Calculated properties

MGGAC run on MgTi2Mo, (110) film, about 9 Å thick (on the ordered crystal's own axes), with Ca for the outermost Mg finished: N(E) within ~0.2 eV of EF = 1.141 states/eV per atom
r²SCAN run on tetragonal silver antimonide Ag8Sb in I4/mmm finished: cell parameter a = 8.784 Å, c lattice constant = 4.242 Å, theoretical density = 9.992 g/cm³, average nearest-neighbour interatomic distance = 2.882 Å, minimum nearest-neighbour distance = 2.848 Å
WC run on tetragonal Hf-Pd compound Hf3Pd5 (110) in P4/mmm, t_film = 12.0 Å finished: N(E) within ~0.2 eV of EF = 0.572 states/eV per atom
GGA-PBEsol run on tetragonal silver copper chloride AgCu2Cl4 in P-42m finished: N(E) within ~0.4 eV of EF = 0.924 states/eV per atom, spin polarization near the Fermi level = -15.22 %, maximum site-projected spin moment = 0.161 μB
HSE run on orthorhombic ZnSiO3 in Ibam, Nb at the Zn position (NbZn), with 12.5% niobium finished: theoretical largest spacing between adjacent energy levels near the Fermi level = 3.923 eV, theoretical energy gap between occupied and unoccupied states = 0.645 eV, maximum site-projected spin moment = 2.040 μB
MACE-MPA-0 (machine-learned potential) run on tetragonal Ti-Mo-Al compound Ti2MoAl in P4/mmm (remark: without LO-TO splitting) finished: highest phonon wavenumber at q = 0 (without LO–TO splitting) = 268 cm^-1
r²SCAN run on triclinic BaAsP2 in P-1 finished: polycrystalline shear wave velocity = 2.357 km s⁻¹, Debye temperature from elastic constants = 263.2 K
MEAM (force field) run on monoclinic Mn-Fe-Co-Ni compound MnFe2CoNi6 in P21/m finished: mean atomic volume = 11.3 Å3/atom